Computed values

1. amorphous 5:1:6 indium-gallium-zinc oxide, O atom (bonded to 4 Zn; 3.30 Å from the defect) at interstitial H (charge +1; as a hydroxyl; nearest metals Zn at 2.6 Å, Ga at 2.7 Å, Zn at 2.8 Å, Zn at 2.8 Å and In at 2.9 Å): LAK on r²SCAN geometries (remark: such values missed their lab check; a learned potential made the glass) quadrupole coupling C_Q of ¹⁷O -1.13 MHz
2. zinc-blende InSb in F-43m, C on Sb's site: DD-RSH-CAM + a hydrogenic model with r²SCAN's band mass (remark: an unsure finite-size correction; spin-orbit coupling matters here, and is left out; this method missed its lab check) transition level above valence band (0/-1) 0.02 eV, transition level below conduction band (0/-1) 0.42 eV
3. IGZO in P2/m, #10, fluorine interstitial defect next to a tin-on-gallium substitution, chemically ordered cations, lowest-energy relaxed structure in each charge state: DD-r²SCAN (remark: the supercell may bias an open shell's anisotropy; not checked against measurements) lowest principal value of the elastic dipole (positive if it expands the crystal) (charge +1, Fermi level at the valence band top) 19.7 eV, middle principal value of the elastic dipole (positive if it expands the crystal) (charge +1, Fermi level at the valence band top) 21.4 eV, highest principal value of the elastic dipole (positive if it expands the crystal) (charge +1, Fermi level at the valence band top) 24.4 eV
4. C on O's site in a stack of orthorhombic Hf0.5Zr0.5O2 between TiN(111) electrodes with 5.6 more O per nm², 1.4 Å from the electrode's outer plane at interface 2, at a site bonded to 3 Ti + 1 Zr, 6.3×10¹³ per cm²: LAK (remark: one site in one model; the oxide holds a little charge at the Fermi level; only its sign was checked against measurements) shift of the electron barrier (positive if the effective work function rises) 0.12 eV
5. CH₂F₂ on clean Rh(111), adsorbed without dissociation, 1.01/nm²: r²SCAN+rVV10 (remark: this method missed its lab check) adsorption energy (negative if bound) -0.36 eV
6. CHC adsorbate layer on the Si termination of TiSi(210) (axis convention b < c < a), surface cell area 0.97 nm²: optB88-vdW//rev-vdW-DF2 (remark: not checked against measurements) mean formation energy per adsorbate (1.0 per nm², against CH4(g) and H2(g)) 2.79 eV, mean formation energy per adsorbate (2.1 per nm², against CH4(g) and H2(g)) 2.79 eV, mean formation energy per adsorbate (3.1 per nm², against CH4(g) and H2(g)) 2.78 eV, mean formation energy per adsorbate (4.1 per nm², against CH4(g) and H2(g)) 2.79 eV
7. transition state of the gas-phase reaction Ru(C2H5)Cp(CO)2 + cyclo[CH2SiH2CH2SiH2] → Ru(CH2SiH2CH2SiH2CH2CH3)Cp(CO)2, singlet path, step 1 of 2; second reactant: a molecular model of a carbosilane ring of two Si; surface modeled: a low-k organosilicate: ωB97X-D3(BJ) Si-C distance (bond that the reaction forms) 3.20 Å, Si-C Mayer bond order (bond that the reaction forms) 0.02
8. amorphous Al2O3 with 7.2 OH per nm², F atom (bonded to C; one of 6 alike) of intact adsorbed hexafluoroacetylacetone (enol), coverage 0.90 per nm²: HSE06 ΔSCF on r²SCAN+rVV10 geometries (remark: not checked against measurements; one small patch, and a learned potential made the glass; the surface is metastable, as it has a lower form) core-level F 1s binding-energy shift (relative to F bonded to C in gaseous Hhfac, 1.34 Å from its heavy neighbour) -0.91 eV
9. amorphous In-Ga-Zn oxide (In:Ga:Zn = 1:1:4), O atom (bonded to 1 In and 3 Zn; 2.83 Å from the defect) at an O vacancy holding two H (charge 0; as two H on metals; the missing O was bonded to 1 In and 3 Zn; nearest metals Zn at 1.9 Å, Zn at 2.1 Å, Zn at 2.3 Å, In at 2.6 Å and Zn at 3.1 Å): r2SCAN (remark: not checked against measurements; a learned potential made the glass; with the core hole its sign may differ) initial-state O 1s binding-energy shift (relative to its element's mean in the defect-free film) -0.12 eV, initial-state O 1s binding-energy shift (relative to the same atom without the defect) 0.17 eV
10. AlH₃I on Al/Sc-terminated Al₃Sc(111): rev-vdW-DF2 (remark: this method missed its lab check; a pose with a barely broken bond is lower; some starts fell apart, so it may be short-lived) formation energy (against Al(s), HI(g) and H2(g)) -1.63 eV
11. bare NiSi(010), in the setting Pnma, whose b is the shortest axis, Cl atom (bonded to Mo, and to Si of the surface) of intact adsorbed MoO2Cl2, coverage 0.89 per nm²: RPBE ΔSCF on r²SCAN+rVV10 geometries (remark: not checked against measurements; the thin slab distorts; the surface is metastable, as it has a lower form) core-level Cl 2p3/2 binding-energy shift (relative to Cl bonded to Mo in gaseous MoO2Cl2, after adding the adsorbate-free surface's work function) -2.93 eV
12. alpha-SnO in P4/nmm, interstitial Zn: DD-RSH-CAM (remark: a further charge may be stable; a lower state may be missing; this method missed its lab check) highest stable charge 2 e, lowest stable charge 0.00 e
13. indium arsenide, manganese-on-indium substitution, optimal growth conditions for doping, Mn at -1.04 eV and In at -0.72 eV on a chemical-potential scale where the pure elements are 0: r²SCAN+rVV10 with HSE06 band edges (remark: not checked against measurements) formation energy with Fermi level at valence band top (charge 0) 1.07 eV, formation energy with Fermi level at valence band top (charge -1) 1.23 eV, formation energy with Fermi level in mid gap 1.02 eV
14. Pt adatom on a free-standing 1T-HfSe₂ monolayer with a nearest-neighbour Se divacancy across the layer, one vacancy in the top and one in the bottom face: r²SCAN+rVV10 (remark: not checked against measurements; may not be converged; the empty opening is metastable; leaving the opening costs more) barrier to pass through the sheet from where it lands 0.97 eV
15. cubic GaN (100) slab model (rock salt, Fm-3m, 12 cation layers, no substrate), unpassivated: r²SCAN on r²SCAN+rVV10 geometries (remark: not checked against measurements) surface energy (mean of both faces) 1.09 J/m2, energy relative to the bulk wurtzite (P63mc) phase 1030.6 meV per cation, energy of the crystal that it was cut from relative to the bulk wurtzite (P63mc) phase 929.5 meV per cation, magnitude of the difference between its faces' vacuum levels 0.00 eV
16. clean Mo(110), reaction GaMe3 → GaMe2* + Me* (GaMe3 = trimethylgallium), 1.12 nm² surface unit cell, gas-phase pressure of 10 Pa: transition-state theory on r²SCAN+rVV10 (remark: this method missed its lab check on sticking probabilities; a lower, reacted state exists; an upper limit; no saddle was found) log10 of the net rate per site in s⁻¹, ignoring competing reactions (150 °C) 4.4, log10 of the net rate per site in s⁻¹, ignoring competing reactions (250 °C) 4.3, log10 of the net rate per site in s⁻¹, ignoring competing reactions (350 °C) 4.3, log10 of the net rate per site in s⁻¹, ignoring competing reactions (450 °C) 4.3
17. gas-phase dissociative ionization e⁻ + EtPO3H2 → CH2P(O)(OH)2⁺ (rearranged) + CH3 + 2 e⁻, parent molecule: ethylphosphonic acid: ωB97M-V//ωB97X-D3(BJ) (remark: not checked against measurements) thermochemical threshold energy at 0 K 12.01 eV
18. rearranged form of fluorinated β-Ga2O3(010), with terminal F and bridging F, after replacing 2.9 O per nm² by 2 F each, reaction O(surface) + 2 HF(g) → 2 F(surface) + H2O(g), 1.37 nm² surface cell: rev-vdW-DF2//r²SCAN+rVV10 (remark: not checked against measurements; a rebuilt layer, which a real surface needn't reach) mean reaction energy (from zero up to this coverage) -0.87 eV, mean reaction energy (from 2.2 per nm² up to this coverage) -1.11 eV
19. bare monoclinic ZrO2(-111), surface Zr atom (bonded to 6 O, and to Si of the adsorbate; 0.9 Å below the adsorbate-free surface's top heavy atom) beside reacted Si2H6 (split into SiH3 (on O) and SiH3 (on Zr)), coverage 0.75 per nm²: r²SCAN on r²SCAN+rVV10 geometries (remark: other products may be lower) Bader charge of Zr (ground state) 2.53 e, Bader charge of Zr (with the core hole, counting its charge) 2.44 e
20. carbon interstitial in an amorphous Al₂O₃ capacitor stack with Mo(110) electrodes, 1.3 angstrom from the electrode's outer atomic plane at interface no. 1, 8.9×10¹³ per square centimetre: r2SCAN (remark: one site in one model; includes a wider rearrangement of the stack; another form of the defect shifts it differently; only its sign was checked against measurements) shift of the electron barrier (positive if the effective work function rises) -0.24 eV
21. HZO in P1̄, #2, yttrium-on-hafnium substitution, ordered alloy: HSE06 (remark: the host's gap may be too narrow; not checked against measurements) transition level above valence band (+1/-1) 0.86 eV, transition level below conduction band (+1/-1) 4.59 eV
22. trichromium silicide in Pm3̄n, #223, chemical (antisite) disorder, long-range order parameter S = 0.75, with 1 fully ordered and 0 fully disordered, static lattice, directionally averaged: LDA + Kubo-Greenwood on PBEsol geometries (remark: not checked against measurements) residual resistivity 99.1 μΩ cm
23. GaAs in F-43m, cleavage on the (110) plane, cut between atomic planes 2.00 Å apart, with Ga and As outermost on both sides: r2SCAN (remark: on a k-mesh that may miss the band edges) computed band gap (at a rigid opening of 1.05 Å) 0.45 eV, computed band gap (at a rigid opening of 1.4 Å) 0.36 eV, computed band gap (at a rigid opening of 1.9 Å) 0.31 eV, computed band gap (at a rigid opening of 2.6 Å) 0.34 eV, computed band gap (at a rigid opening of 3.6 Å) 0.32 eV
24. aqueous cleavage of the Si-O bond of Si(OSi(OH)3)F2-OSi(OH)3 (a cluster model of SiO2) by F⁻, 3 added explicit waters, c(etchant) = 1 mol/L, along the associative path: r²SCAN-D4/SMD//B3LYP-D4 (remark: this method missed its lab check) Gibbs energy of the third intermediate relative to the separated reactants (adduct, 25 °C) 19.7 kJ/mol, Gibbs energy of the fourth intermediate relative to the separated reactants (adduct, 25 °C) 16.4 kJ/mol, Gibbs energy of the fifth intermediate relative to the separated reactants (adduct, 25 °C) 15.7 kJ/mol, Gibbs energy of the product complex relative to the separated reactants (25 °C) -17.2 kJ/mol